Calculated properties

Calculations on K2Bi2Ta2WO12 [Pc] with r2SCAN yield a magnetic moment of 0.00 μB per atom.
Calculations on Cu₂OF₃ [R-3, rhombohedral] with r2SCAN yield a magnetic moment of 0.50 μB per atom.
With r2SCAN, we obtain for Li2MgPdO3 [Pmmn] a magnetic moment of 0.00 μB per atom.
With r2SCAN, we obtain for LiP₃S₂ [P2₁/m, monoclinic] a magnetic moment of 0.00 μB per atom.
Calculations on KTlO [Cm, monoclinic] with r2SCAN yield a magnetic moment of 0.00 μB per atom.
Calculations on Fe₂OF₃ [Amm2, orthorhombic] with r²SCAN+U yield a magnetic moment of 0.17 μB per atom.
Calculations on Rb₂OTe [P31m, trigonal] with r2SCAN yield a magnetic moment of 0.00 μB per atom.
With r2SCAN, we obtain for CaMg [Pm-3m, cubic] a magnetic moment of 0.00 μB per atom.